Simulation summary

With r2SCAN+rVV10, we obtain for the band of the rock of CH3 bonded to C (the 2nd highest in wavenumber of 3 such; 3 modes per cell) at the reacting site before the step O-H* + O-Hf(NEtMe)3* → (O)2Hf(NEtMe)2* + HNEtMe (earlier: Hf(NEtMe)4 binds at O-H and loses NEtMe as HNEtMe) on a-SiO2 with 4.1 surface OH sites per nm² (1.5 nm² cell) (remark: such values missed their lab check in r2SCAN+rVV10; one small patch, and a learned potential made the glass) an intensity-weighted ⟨ν̃_harm⟩ of 892 1/cm and a harmonic frequency ω of the deuterated analog (D for H) of 731 1/cm.
With r2SCAN + transition-state theory, we obtain for interstitial H in amorphous In-Ga-Zn oxide (In:Ga:Zn = 2:1:1) (171-atom sample no. 8) (remark: a learned potential made the glass; the activation energy is too high, to judge by measurements) an activation energy for defect diffusion (charge +1, 100–400 °C) of 1.48 eV and a log10 of the diffusion prefactor in cm²/s (charge +1, 100 to 400 °C) of -1.6.
Calculations on O on C's site next to a vacancy of Si in 4H-SiC in P63mc (4H polytype, charge -1, spin 1/2, on the hexagonal site of C and the quasi-cubic site of Si, about C1 symmetry, nucleus: Si with 4 C at 1.84 to 1.90 Å, 1.84 Å from the atom with the most spin) with DD-PBE0 on HSE06 geometries (remark: the isotropic part lacks core polarization) yield a ²⁹Si a_iso of 26.9 MHz and an A_dip(²⁹Si) (A∥ = A_iso + 2A_dip) of -1.25 MHz.
With harmonic transition-state theory on r2SCAN+rVV10//rev-vdW-DF2, we obtain for the reaction NiCp(NO)* → Ni(Cp)* + NO* on Ni/Si-terminated NiSi(111) (remark: the same calculation in rev-vdW-DF2 missed its lab check on barriers) a log10(k_1/s⁻¹), forward step, T = 200 °C of 9.0, a log10(k_1/s⁻¹), forward step, T = 300 °C of 9.6, a log10(k_1/s⁻¹), forward step, T = 400 °C of 10.1, a base-10 logarithm of the per-site reverse rate constant in s⁻¹ at 300 °C and unit coverages of 0.8 and a log10 of the probability of reaction per surface impingement from the gas at 300 °C of 0.0.
Calculations on wurtzite GaN containing 8.33 at.% lanthanum relative to total cations ((0001) film at -1% biaxial strain, one quasi-random Ga44La4N48 cell, uniform polarization reversal through the layered hexagonal structure) with DFT-LDA (remark: not checked against measurements) yield an activation barrier for ferroelectric switching of 536.1 meV per formula unit, an end-point energy difference of the switching path (final minus initial) at fixed dopant arrangement of 1.1 meV per formula unit and a ½ΔP on switching, c-axis component of 133.0 μC/cm2.
Calculations on Zn substituting for Al at the 180° domain wall on (10-10) in wurtzite AlN (the zigzag inversion boundary IDB*, charge -1, one defect per 93 Å² of wall, wall moving held flat) with LDA on r2SCAN+rVV10 geometries (remark: not checked against measurements) yield an energy barrier for moving the defect-free domain wall over the same wall area of 2.976 eV.
With scalar-relativistic ωB97M-V, we obtain for an isolated pair of neutral H and Ca atoms (lowest electronic state found, relative to the separate atoms) (remark: not checked against measurements) an E_int at R = 0.6 Å of 42.42 eV, an E_int at R = 0.7 Å of 26.61 eV, an E_int at R = 0.8 Å of 17.49 eV, an E_int at R = 0.9 Å of 11.70 eV, an E_int at R = 1 Å of 7.776 eV and an E_int at R = 1.1 Å of 4.967 eV.
With HSE06 hybrid DFT, we obtain for Rh incorporated on the Mg sublattice (Rh_Mg) in MgO in Fm-3m, cubic (charge +1) a separation between the rhodium atom and each of its 6 nearest oxygen atoms of 2.07 Å and a Rh–O stretching force constant for the 6 nearest O neighbors of 8.4 eV/Å².
Calculations on rutile TiO2 ((001) film at -1% biaxial strain, space group P42/mnm, the ideal rutile cell's axes a ≤ b, single domain at 0 K and fixed strain) with DFT-LDA (remark: the same calculation in r2SCAN+rVV10 missed its lab check; functionals disagree over twofold along one direction; undoped rutile TiO2 comes out much too soft) yield a ⟨ε_s⟩ of 193, a static k value in the film thickness direction of 257, a static k-value in the a direction of 161, a b-axis static dielectric constant of 161 and a total (ionic + electronic) dielectric constant in the c direction of 257.
With r2SCAN meta-GGA, we obtain for a Ga atom (with a share of the trapped electrons; neighbours O at 1.85, 2.04 and 2.09 Å; nearest metal Zn at 2.61 Å; 1.56 Å from the defect) at an O vacancy holding one H (charge -1; as H on metal; the missing O was bonded to 2 Ga and 1 Zn; nearest metals Ga at 1.6 Å, Zn at 1.7 Å, Ga at 2.1 Å, Ga at 3.1 Å and Zn at 3.5 Å) in InGaZnO4 quenched into the amorphous state at 3 K ps⁻¹ (remark: not checked against measurements; a learned potential made the glass; it may ionize in a larger cell; metals trap two of the electrons, and in HSE06 such forms are almost never as stable as charge +1; without the cell's charged background, about 0.2 eV higher per unit of positive charge; with the core hole its sign may differ) an initial-state Ga 1s binding energy relative to the average for gallium in the defect-free film of -0.02 eV and a ΔE_B(Ga 1s, initial state) with respect to the same site in the defect-free cell of -0.19 eV.
With harmonic transition-state theory on RPBE//rev-vdW-DF2, we obtain for conversion of the ring species cyclo[CH2CH2CH2CHCH]* to cyclo[CH2CH2CHCHCH]* with release of H* onto Al/Sc-terminated Al3Sc(111) a base-10 logarithm of the per-site reverse rate constant in s⁻¹ at 300 °C and unit coverages of 8.1 and a log10 of the probability of reaction per surface impingement from the gas at 300 °C of -11.7.
Calculations on the etch step (*N)2SiF2 + H2O(g) → (*N)SiF2(OH) + *NH (H2O breaking the Si-N back bond; once the site has reacted with 1 HF; the site also has a dative bond to *NH) on Si3N4 (amorphous, surface NH2: 4.3 nm⁻², surface NH: 4.3 nm⁻²) (at the Si that starts bonded to F at 1.64, F at 1.68, N at 1.86, N at 1.96 and N at 1.97 Å, whose 1.96 Å bond breaks, 1.16 nm² cell) with r2SCAN+rVV10 (remark: not checked against measurements; one patch of a glass that a learned potential made; one site of one small amorphous model; other bonds change too; the surface is metastable, as it has a lower form) yield an energy of reaction from isolated reactants to product at the most favorable site sampled of -4.00 eV.
With HSE06 on r2SCAN geometries, we obtain for a Zn atom (bonded to 4 O at 1.92 to 2.01 Å) in amorphous In-Zn-O with In:Zn = 1:5 (defect-free, quenched sample 1) (remark: such values missed their lab check; a learned potential made the glass) a C_Q (e²qQ/h) of ⁶⁷Zn of 31.3 MHz.
With DFT-LDA, we obtain for polar orthorhombic (Pca21) HfO2 with La on 6.25% of the cation sites and compensating vacancies on 1.56% of the O sites ((001) film at +1% biaxial strain, one quasi-random Hf30La2O63 cell, single domain, axis 1 the long one and 3 along the polarization as counted from fluorite) (remark: not checked against measurements) a d33,eff of a clamped film along the film normal of -5.01 pm/V.
With scalar-relativistic CCSD(T), we obtain for an isolated system of one neutral copper atom and one neutral platinum atom (lowest electronic state found, relative to the separate atoms) (remark: not checked against measurements; lacks spin-orbit coupling, which matters here) an E_int at R = 1 Å of 163.5 eV, an E_int at R = 1.1 Å of 101.2 eV, an E_int at R = 1.2 Å of 62.87 eV, an E_int at R = 1.5 Å of 13.69 eV, an E_int at R = 1.6 Å of 7.404 eV and an E_int at R = 1.8 Å of 0.872 eV.
Calculations on initially bare cubic TaN(100), after adsorbing 15.6 Cl per nm² (0.77 nm² cell) with rev-vdW-DF2//r2SCAN+rVV10 (remark: a rebuilt layer, which a real surface needn't reach; r2SCAN+rVV10's magnetism here may be an artefact; the slab may be too thin; the starting surface has a lower form) yield a work function of 6.00 eV and a modification-induced work function change, ΔΦ of 2.49 eV.